DFT results

1. c-In2O3, Mg_{In} defect, charge +1, spin 1, on the In site with 6 O at a mean 2.19 Å, about C1 symmetry, nucleus: Mg with 6 O at 2.06 to 2.20 Å, part of the defect, 2.2 Å from the atom with the most spin: HSE06 (remark: a lower, rearranged state exists) ²⁵Mg NQCC 5.57 MHz, EFG asymmetry parameter η 0.39, spin density integrated over the atom's Voronoi cell -0.013 electrons, s-projected spin magnetization within the atom's PAW sphere -0.003 electrons, p-orbital spin population in the atom's PAW sphere -0.003 electrons, d-projected spin magnetization within the atom's PAW sphere -0.001 electrons